{"compound": "amorphous HfO2 with 6.7 OH per nm²", "system": "reaction O-[C3H9Si]* + Hf(NEtMe)4 → O-Hf(NEtMe)3* + [C3H9Si]NEtMe (Hf(NEtMe)4 = tetrakis(ethylmethylamido)hafnium) at a full inhibitor layer of (dimethylamino)trimethylsilane (bound by SiMe3(NMe2) + H* → SiC3H9* + C2H7N; 2.5 per nm²), 1.19 nm² cell, gas at 10 Pa", "method": "transition-state theory on optB88-vdW//r2SCAN+rVV10", "remark": "not checked against measurements; one patch of a glass that a learned potential made; with estimated vibrations", "log10 of the net turnover frequency in s⁻¹ at 150 °C, neglecting competing reactions": -27.8, "log10 of the net turnover frequency in s⁻¹ at 250 °C, neglecting competing reactions": -23.3, "log10 of the net turnover frequency in s⁻¹ at 350 °C, neglecting competing reactions": -20.2}
{"compound": "pristine NiAl (110) facet", "system": "surface Al atom (bonded to 6 Ni and 4 Al, and to N of the adsorbate; 0.1 Å above the adsorbate-free surface's top heavy atom; one of 2 alike) beside intact adsorbed NH, adsorbed at a surface density of 1.08 × 10¹⁴ per cm²", "method": "r2SCAN ΔSCF on r2SCAN+rVV10 geometries", "remark": "its lab check passed, but had no case like this; its calibration, in a metal, may not carry over", "Al 2p3/2 binding energy (referenced to the Fermi level, calibrated to one measured line) [eV]": 72.60}
{"compound": "In-Ga-Zn oxide (amorphous, 3:1:2 metal atomic ratio)", "system": "In atom (bonded to 5 O; 3.37 Å from the defect) at interstitial H (charge -1; as H on metal; nearest metals Zn at 1.7 Å, Ga at 1.8 Å, In at 2.6 Å, Ga at 3.2 Å and Zn at 3.2 Å)", "method": "r²SCAN", "remark": "such values missed their lab check, which had only other elements; a learned potential made the glass; usually not the lowest form at this charge", "¹¹⁵In NQCC (C_Q) [MHz]": 139, "asymmetry parameter η of the electric field gradient tensor": 0.42}
{"compound": "bixbyite indium oxide", "space_group": "Ia-3", "system": "P dopant on an O site (P(O)), charge +1, atom: In with 4 O at 2.09 to 2.18 Å and 1 P at 2.34 Å, 2.3 Å from the defect", "method": "r2SCAN ΔSCF", "remark": "such values missed their lab check, which had only other elements", "In 3d XPS chemical shift vs. the equivalent site in the defect-free crystal [eV]": 0.29, "In 3d BE shift referenced to the mean over In sites in the pristine host [eV]": 0.30, "initial-state contribution to the In 3d core-level shift relative to the same site in the perfect crystal [eV]": 0.65, "final-state relaxation contribution to the In 3d BE shift from the perfect-lattice value at the same site [eV]": -0.36}
{"compound": "Zr-substituted InGaZnO4 (R3m, 25% of the Zn sublattice, 3.1×10²¹ cm⁻³)", "system": "periodically doped crystal, Ga and Zn segregated by layer, neutral dopants, cell held at the pristine r2SCAN size and shape, no spin-orbit interaction", "method": "TASK on r2SCAN geometries", "remark": "not checked against measurements; the valence band edge is ill-defined", "mean energy of the lowest Zr d level in the conduction band (above the valence band edge) [eV]": 5.22, "bottom of the lowest Zr d level in the conduction band (above the valence band edge) [eV]": 5.01, "top of the lowest Zr d level in the conduction band (above the valence band edge) [eV]": 5.44, "filling of the lowest Zr d level in the conduction band [%]": 0.0, "share on Zr of the lowest Zr d level in the conduction band [%]": 61}
{"compound": "pair of neutral Co and Hg atoms in vacuum", "system": "lowest-energy spin-unrestricted solution found", "method": "scalar-relativistic MP2", "remark": "unlike r2SCAN's", "number of unpaired electrons (n_α − n_β) at r = 1.4 Å": 3}
{"compound": "gas-phase reaction ZrFCl3 → ZrCl3 + F", "method": "ωB97M(2)//PBE0-D3(BJ)", "remark": "not checked against measurements", "BDE_298 [kJ/mol]": 628.4}
{"compound": "polar orthorhombic Pca2₁ ZrO2 with Y on an Zr site paired with a vacant O site at the 180° domain wall on (010)", "system": "wall without tetragonal-mode reversal or polar-layer shift, moving with O kept inside its metal tetrahedron, one q = +1 complex per 54 Å² of wall, located at (0, 0, 0) and (-0.25, -0.25, 0.25) in the non-polar parent cell, 3-fold O site", "method": "r2SCAN on r2SCAN+rVV10 geometries", "remark": "not checked against measurements", "ΔE‡ for motion of the undefected domain wall, same area of wall [eV]": 0.056}
{"compound": "the reaction SiHI2* → SiI2* + H* on Si-terminated NbSi2(10-12)", "method": "rev-vdW-DF2", "remark": "not checked against measurements; the surface itself rearranges", "reaction energy E_rxn, non-interacting separate adsorbates [eV]": -0.33}
{"compound": "the aqueous cleavage of the Ge-Si bond of GeH(SiH3)F-SiH3 (a cluster model of SiGe) by OH⁻", "system": "3 further explicit waters, etchant at 1 mol/L, associative path", "method": "ωB97M-V/C-PCM//B3LYP-D4", "remark": "this method missed its lab check; in ωB97M-V/SMD it lies below a neighboring minimum, so is no barrier from that side", "ΔG(separated reactants → TS1) for Ge-O formation with 2 H transfers at 25 °C [kJ/mol]": 27.6}
{"compound": "gaseous (3-aminopropyl)triethoxysilane (APTES)", "system": "C atom (bonded to 2 H and 2 C), isolated molecule", "method": "RPBE ΔSCF on r2SCAN+rVV10 geometries", "C 1s XPS binding energy on the vacuum scale with single-line experimental calibration [eV]": 290.14, "ΔE_B(C 1s) relative to C bound to 4 H in CH4(g) [eV]": -0.70}
{"compound": "bcc Mo Σ3 (111)[1-10] symmetric tilt GB with Mg at the boundary", "system": "boundary loaded with 1.45 solute atoms per nm²", "method": "GGA-PBEsol", "remark": "the same calculation in r2SCAN missed its lab check", "segregation energy at the most favorable segregation site, referenced to the lowest-energy bulk Mo site (negative means segregation is favorable) [eV]": -0.50}
{"compound": "α-cristobalite SiO2(101) surface with 4.9 single silanol groups per nm²", "system": "band of the antisymmetric deformation of CH3 bonded to C (mixed with the antisymmetric deformation of CH3 bonded to O; 2 modes per cell) at the reacting site after the step O-H* + Si(nPr)(OMe)3 → O-Si(nPr)(OMe)2* + MeOH, 1.6 nm² surface cell", "method": "rev-vdW-DF2", "remark": "such values missed their lab check in r2SCAN+rVV10; the product may have lower forms", "harmonic band position averaged over modes with intensities as weights [1/cm]": 1437}
{"compound": "initially unpassivated AlN(10-10) with fluorine adsorbed to an areal density of 19.4 atoms/nm²", "system": "0.93 nm² supercell", "method": "r2SCAN+rVV10", "remark": "a rebuilt layer, which a real surface needn't reach", "number of severed backbonds in the slab cell": 21}
{"compound": "TaCl* + CH3* formation from Ta(CH3)Cl* on the (10-11) plane of ε-TaN with a terminating N layer", "method": "r2SCAN+rVV10//rev-vdW-DF2", "remark": "this method puts whole depositions too far uphill", "reaction energy E_rxn, non-interacting separate adsorbates [eV]": 0.06}
{"compound": "solid-state WF6", "system": "molecular solid, space group: Pnma, formula units per primitive cell: 4", "method": "rev-vdW-DF2", "remark": "the volume may be wrong, to judge by measurements", "density [g/cm³]": 4.760, "shortest of the three unit-cell edge lengths [angstrom]": 5.045, "middle lattice constant [angstrom]": 8.676, "length of the longest crystallographic axis [angstrom]": 9.494, "wavenumber of the lowest-lying optical phonon at the Brillouin zone center [1/cm]": 26}
{"compound": "gaseous In(OEt)", "method": "PBE0-D3(BJ)", "interatomic distance between the central indium atom and the oxygen atom of the ligand [angstrom]": 2.012, "IAO atomic charge at the In center [e]": 0.50, "atoms-in-molecules (AIM) charge of the central In atom [e]": 0.70}
{"compound": "the gas-phase reaction Ta(NEt)(OtBu)3 → Ta(NEt)(OH)(OtBu)2 + Me2C=CH2", "method": "r2SCAN-D4//PBE0-D3(BJ)", "remark": "not checked against measurements", "reaction enthalpy change, ΔH_rxn (298 K) [kJ/mol]": 77.8}
{"compound": "aqueous ligand substitution [VCl5(H2O)] + Cl⁻ → [VCl6]⁻ + H2O", "method": "ωB97M-V/C-PCM//B3LYP-D4 with no outer waters", "remark": "the same calculation in ωB97M-V/SMD missed its lab check", "common logarithm of the equilibrium binding constant at 25 °C": 4.3}
{"compound": "ruthenium aluminide (RuAl)", "space_group": "Pm-3m", "system": "native Al interstitial (Al(i))", "method": "r²SCAN", "remark": "not checked against measurements; its lowest form is Al on Ru's site plus Ru interstitial; uses lower magnetic states in which it wasn't relaxed", "effective formation energy at 300 °C and exact stoichiometry [eV]": 5.19, "E_bind (Al on Ru's site and Ru interstitial, positive if bound) [eV]": 0.99}
{"compound": "Cu at the Σ11 (113)[1-10] symmetric tilt grain boundary in fcc Rh", "system": "one solute atom per 0.84 nm²", "method": "r²SCAN", "remark": "this method missed its lab check", "solute binding energy at the most stable site relative to a substitutional site in bulk Rh, negative if bound [eV]": -0.13}
{"compound": "In-Ga-Zn oxide (amorphous, 10:1:1 metal atomic ratio)", "system": "In atom (neighbours O at 2.10, 2.14, 2.18 and 2.27 Å; H at 1.90 Å; nearest metal In at 3.27 Å; 1.9 Å from the defect) at an O vacancy holding one H (charge +1; as H on metal; the missing O was bonded to 3 In; nearest metals In at 2.1 Å, In at 2.2 Å, In at 2.3 Å, In at 3.5 Å and In at 3.8 Å)", "method": "HSE06 on r2SCAN geometries", "remark": "such values missed their lab check, which had only other elements; a learned potential made the glass", "¹¹⁵In NQCC (C_Q) [MHz]": 124, "asymmetry parameter η of the electric field gradient tensor": 0.56}
{"compound": "titanium (Ti)", "space_group": "P63/mmc", "system": "randomly distributed substitutional Si on Ti sites, defect-to-lattice-site ratio 3.1:100, frozen ions, orientationally averaged", "method": "LDA + Kubo-Greenwood on PBEsol geometries", "remark": "not checked against measurements", "ρ_0 [uOhm cm]": 67.4, "ρ_res/c (c = defect concentration) [μΩ cm per % of sites]": 22}
{"compound": "aluminum (Al)", "space_group": "Fm-3m", "system": "self-supporting film (orientation (111), thickness 2.3 nm), 10 atomic layers thick, [1-21] transport direction, T = 300 K", "method": "r²SCAN", "remark": "not checked against measurements", "ballistic conductance per unit width for a Fermi level shift of -0.2 eV [G₀/nm]": 35.4, "ballistic conductance per unit width for a Fermi level shift of -0.1 eV [G₀/nm]": 36.4, "ballistic conductance per unit width for a Fermi level shift of +0.1 eV [G₀/nm]": 36.1, "ballistic conductance per unit width for a Fermi level shift of +0.2 eV [G₀/nm]": 36.8}